Simulation summary

We ran r²SCAN+U+rVV10 on Cs2TlCu2Cl6 (space group C2/m) and found that its electrons per atom (filled shells, Cs 5p) is 6.0, its band centre from the Fermi level (filled shells, Cs 5p) is -7.83 eV, its electrons per atom (filled shells, Tl 6s) is 1.6, its band centre from the Fermi level (filled shells, Tl 6s) is -4.46 eV, its electrons per atom (filled shells, Tl 6p) is 1.1 and its electrons per atom (filled shells, Cu 3d) is 9.8.
When trigonal Ra₃In₂UO₉ (space group P3̄m1, trigonal) is calculated with DFT-r2SCAN, the electrons per atom (filled shells, In 5s) is 0.6, the band centre from the valence band top (filled shells, In 5s) is -5.00 eV, the electrons per atom (filled shells, In 5p) is 0.8, the band centre from the valence band top (filled shells, In 5p) is -3.19 eV, the electrons per atom (filled shells, U 6d) is 1.9 and the band centre from the valence band top (filled shells, U 6d) is -3.55 eV.
When triclinic ScIn₂F₆ (space group P1̄, triclinic) is calculated with DFT-r2SCAN, the electrons per atom (filled shells, F 2p) is 5.6 and the band centre from the Fermi level (filled shells, F 2p) is -5.39 eV.
We ran DFT-r2SCAN on CaFeRh (space group Imma) and found that its electrons per atom (filled shells, Fe 3d) is 6.6, its band centre from the Fermi level (filled shells, Fe 3d) is -2.93 eV, its electrons per atom (filled shells, Rh 4d) is 8.7 and its band centre from the Fermi level (filled shells, Rh 4d) is -2.23 eV.
When tetragonal Pd₃Zn (space group I4/mmm, tetragonal) is calculated with DFT-r2SCAN, the electrons per atom (filled shells, Pd 4d) is 9.4, the band centre from the Fermi level (filled shells, Pd 4d) is -2.60 eV, the electrons per atom (filled shells, Zn 3d) is 10 and the band centre from the Fermi level (filled shells, Zn 3d) is -6.95 eV.
We ran r²SCAN+rVV10 on rhombohedral K₃HgI₃ (space group R3̄, rhombohedral) and found that its electrons per atom (filled shells, K 3p) is 6.0, its band centre from the valence band top (filled shells, K 3p) is -12.85 eV, its electrons per atom (filled shells, Hg 5d) is 10, its band centre from the valence band top (filled shells, Hg 5d) is -4.79 eV, its electrons per atom (filled shells, I 5p) is 5.8 and its band centre from the valence band top (filled shells, I 5p) is -1.01 eV.
We ran DFT-r2SCAN on hexagonal Ag₆InSb (space group P6̄m2, hexagonal) and found that its electrons per atom (filled shells, Ag 4d) is 9.8, its band centre from the Fermi level (filled shells, Ag 4d) is -5.00 eV, its electrons per atom (filled shells, In 5s) is 1.5, its band centre from the Fermi level (filled shells, In 5s) is -5.81 eV, its electrons per atom (filled shells, In 5p) is 2.6 and its band centre from the Fermi level (filled shells, In 5p) is -3.02 eV.
When tetragonal Ni₄Pt₁₅Cu (space group P4/mmm, tetragonal) is calculated with DFT-r2SCAN, the electrons per atom (filled shells, Ni 3d) is 8.7, the band centre from the Fermi level (filled shells, Ni 3d) is -2.01 eV, the electrons per atom (filled shells, Pt 5d) is 8.9, the band centre from the Fermi level (filled shells, Pt 5d) is -3.61 eV, the electrons per atom (filled shells, Cu 3d) is 9.7 and the band centre from the Fermi level (filled shells, Cu 3d) is -2.28 eV.